Calculated properties

Q: What does HSE give for AuCuGa2O4 [P-6m2, hexagonal]?
A: The elastic constant C13 is 104.5 GPa, the elastic constant C33 is 485.7 GPa, the elastic constant C44 is 29.89 GPa, the Poisson's ratio (Hill average) is 0.339, the longitudinal speed of sound in a polycrystal is 5.546 km/s and the transverse speed of sound in a polycrystal is 2.739 km/s.

Q: What does GGA-PBEsol give for I6K2LuTl [R3, rhombohedral]?
A: The elastic constant C13 is 10.73 GPa, the elastic constant C33 is 12.29 GPa, the elastic constant C44 is 6.03 GPa, the Poisson's ratio (Hill average) is 0.365, the longitudinal speed of sound in a polycrystal is 1.984 km/s and the transverse speed of sound in a polycrystal is 0.914 km/s.

Q: What does r²SCAN give for BaGd2O3 [P-3m1, trigonal] (remark: not the ground state)?
A: The elastic constant C13 is 68.97 GPa, the elastic constant C33 is 166.9 GPa, the elastic constant C44 is 74.62 GPa, the largest spin moment on one atom is 6.876 μB, the Poisson's ratio (Hill average) is 0.227 and the longitudinal speed of sound in a polycrystal is 4.682 km/s.

Q: What does GGA-PBEsol give for CuNi2Sn [I4/mmm, tetragonal]?
A: The elastic constant C13 is 163.2 GPa, the elastic constant C33 is 201.1 GPa, the elastic constant C44 is 91.02 GPa, the Poisson's ratio (Hill average) is 0.361, the longitudinal speed of sound in a polycrystal is 5.017 km/s and the transverse speed of sound in a polycrystal is 2.342 km/s.

Q: What does GGA-PBEsol give for Al3AsGa3P5 [P3m1, trigonal]?
A: The elastic constant C13 is 39.30 GPa, the elastic constant C33 is 176.0 GPa, the elastic constant C44 is 37.28 GPa, the Poisson's ratio (Hill average) is 0.264, the Vickers hardness (empirical estimate) is 7.006 GPa and the longitudinal speed of sound in a polycrystal is 6.448 km/s.

Task: estimate the GGA-PBEsol result for Fe4Ir [I4/m, tetragonal].
Answer: elastic constant C13 161.6 GPa, elastic constant C33 304.6 GPa, elastic constant C44 145.9 GPa, largest spin moment on one atom 2.466 μB, Poisson's ratio (Hill average) 0.288 and longitudinal speed of sound in a polycrystal 5.468 km/s

Task: estimate the GGA-PBEsol result for C4HfSiTi2 [P3m1, trigonal].
Answer: elastic constant C13 134.3 GPa, elastic constant C33 208.2 GPa, elastic constant C44 49.83 GPa, Poisson's ratio (Hill average) 0.352, longitudinal speed of sound in a polycrystal 6.588 km/s and transverse speed of sound in a polycrystal 3.147 km/s

Q: What does GGA-PBEsol give for AgBMg2O4 [I-42m, tetragonal]?
A: The elastic constant C13 is 121.4 GPa, the elastic constant C33 is 148.8 GPa, the elastic constant C44 is 72.47 GPa, the Poisson's ratio (Hill average) is 0.333, the longitudinal speed of sound in a polycrystal is 6.853 km/s and the transverse speed of sound in a polycrystal is 3.426 km/s.

Experiment gives Fe (Im-3m) a Poisson's ratio of 0.28 (welded) and a longitudinal speed of sound of 5950 m/s, or 5.95 km/s (298 K, electrolytic iron). Experiment gives Fe (α, Im-3m) a transverse speed of sound of 3.24 km/s (298 K).
Q: What does DFT-LDA give for hcp Fe [P63/mmc]?
A: The elastic constant C13 is 187.8 GPa, the elastic constant C33 is 707.0 GPa, the elastic constant C44 is 197.2 GPa, the Poisson's ratio (Hill average) is 0.248, the longitudinal speed of sound in a polycrystal is 8.084 km/s and the transverse speed of sound in a polycrystal is 4.680 km/s.

Q: What does PBEsol+D3(BJ) give for ordered Cs0.5Rb0.5HCl2 [I422, tetragonal]?
A: The elastic constant C13 is 16.08 GPa, the elastic constant C33 is 27.11 GPa, the elastic constant C44 is 7.14 GPa, the Poisson's ratio (Hill average) is 0.340, the longitudinal speed of sound in a polycrystal is 3.217 km/s and the transverse speed of sound in a polycrystal is 1.583 km/s.

Task: estimate the GGA-PBEsol result for Cd6S5Se [P3m1, trigonal].
Answer: elastic constant C13 42.84 GPa, elastic constant C33 93.67 GPa, elastic constant C44 14.66 GPa, Poisson's ratio (Hill average) 0.368, longitudinal speed of sound in a polycrystal 4.056 km/s and transverse speed of sound in a polycrystal 1.851 km/s

Q: What does rVV10 give for AgLiO4Sr2 [P4/mmm, tetragonal]?
A: The elastic constant C13 is 31.29 GPa, the elastic constant C33 is 159.5 GPa, the elastic constant C44 is 35.52 GPa, the Poisson's ratio (Hill average) is 0.283, the longitudinal speed of sound in a polycrystal is 5.404 km/s and the transverse speed of sound in a polycrystal is 2.971 km/s.

Task: estimate the GGA-PBEsol result for Ba3Se2Te [P-3m1, trigonal].
Answer: elastic constant C13 28.16 GPa, elastic constant C33 55.71 GPa, elastic constant C44 29.96 GPa, Poisson's ratio (Hill average) 0.264, longitudinal speed of sound in a polycrystal 3.547 km/s and transverse speed of sound in a polycrystal 2.010 km/s

Q: What does GGA-PBEsol give for AlBGaP3 [P3m1, trigonal]?
A: The elastic constant C13 is 51.51 GPa, the elastic constant C33 is 241.7 GPa, the elastic constant C44 is 52.24 GPa, the Poisson's ratio (Hill average) is 0.247, the Vickers hardness (empirical estimate) is 9.097 GPa and the longitudinal speed of sound in a polycrystal is 7.477 km/s.

Task: estimate the HSE result for Cd2Sc [P6/mmm, hexagonal].
Answer: elastic constant C13 37.88 GPa, elastic constant C33 96.05 GPa, elastic constant C44 32.38 GPa, Poisson's ratio (Hill average) 0.261, longitudinal speed of sound in a polycrystal 4.140 km/s and transverse speed of sound in a polycrystal 2.356 km/s

Q: What does r²SCAN give for Ga4P2AsSb [P-42m]?
A: The elastic constant C13 is 50.91 GPa, the elastic constant C33 is 117.3 GPa, the elastic constant C44 is 58.64 GPa, the Poisson's ratio (Hill average) is 0.235, the Vickers hardness (empirical estimate) is 7.104 GPa and the longitudinal speed of sound in a polycrystal is 5.278 km/s.

Task: estimate the HSE result for AgCu [P4/mmm].
Answer: elastic constant C13 86.47 GPa, elastic constant C33 120.8 GPa, elastic constant C44 50.90 GPa, Poisson's ratio (Hill average) 0.343, longitudinal speed of sound in a polycrystal 3.986 km/s and transverse speed of sound in a polycrystal 1.948 km/s

Q: What does r²SCAN give for ordered In0.4Al0.6P [I-4m2, tetragonal]?
A: The elastic constant C13 is 62.02 GPa, the elastic constant C33 is 118.9 GPa, the elastic constant C44 is 56.71 GPa, the Poisson's ratio (Hill average) is 0.273, the Vickers hardness (empirical estimate) is 6.631 GPa and the longitudinal speed of sound in a polycrystal is 6.381 km/s.

Q: What does GGA-PBEsol give for NaBaSb [P4/nmm]?
A: The elastic constant C13 is 19.11 GPa, the elastic constant C33 is 38.31 GPa, the elastic constant C44 is 15.93 GPa, the Poisson's ratio (Hill average) is 0.248, the longitudinal speed of sound in a polycrystal is 3.348 km/s and the transverse speed of sound in a polycrystal is 1.938 km/s.

Task: estimate the GGA-PBEsol result for Mg2P4PbSi [I-4, tetragonal].
Answer: elastic constant C13 52.69 GPa, elastic constant C33 76.50 GPa, elastic constant C44 37.93 GPa, Poisson's ratio (Hill average) 0.315, longitudinal speed of sound in a polycrystal 5.207 km/s and transverse speed of sound in a polycrystal 2.706 km/s

Q: What does HSE give for ZnSiS3 [R-3]?
A: The elastic constant C13 is 3.77 GPa, the elastic constant C33 is 12.29 GPa, the elastic constant C44 is 2.44 GPa and the Poisson's ratio (Hill average) is 0.272.

Q: What does GGA-PBEsol give for NiRh2W [I4/mmm, tetragonal]?
A: The elastic constant C13 is 242.2 GPa, the elastic constant C33 is 448.2 GPa, the elastic constant C44 is 168.5 GPa, the Poisson's ratio (Hill average) is 0.302, the longitudinal speed of sound in a polycrystal is 5.870 km/s and the transverse speed of sound in a polycrystal is 3.125 km/s.

Q: What does GGA-PBEsol give for BeCd2Se4Zn [R3m, rhombohedral]?
A: The elastic constant C13 is 40.82 GPa, the elastic constant C33 is 119.0 GPa, the elastic constant C44 is 17.72 GPa, the Poisson's ratio (Hill average) is 0.340, the longitudinal speed of sound in a polycrystal is 3.997 km/s and the transverse speed of sound in a polycrystal is 1.967 km/s.

Task: estimate the GGA-PBEsol result for CaAgAsO4 [I-4].
Answer: elastic constant C13 49.07 GPa, elastic constant C33 47.09 GPa, elastic constant C44 6.31 GPa, Poisson's ratio (Hill average) 0.443, longitudinal speed of sound in a polycrystal 3.906 km/s and transverse speed of sound in a polycrystal 1.252 km/s